DFT results

Be₃N₂ [P6₃/mmc, no. 194] by derived from r2SCAN and from AFQMC on cohesion (with the RPA's size correction) -> AFQMC cohesive energy density 0.7745 eV/Å³
Al₅As₃S₃ [Pmm2, no. 25] by derived from r2SCAN and from AFQMC on cohesion (with the RPA's size correction) -> AFQMC cohesive energy density 0.1822 eV/Å³
chalcopyrite CdSiAs₂ by derived from r2SCAN and from AFQMC on cohesion (with the RPA's size correction) -> AFQMC cohesive energy density 0.1303 eV/Å³
LiCN [Pnma] by derived from r2SCAN and from AFQMC on cohesion (with the RPA's size correction) -> AFQMC cohesive energy density 0.2909 eV/Å³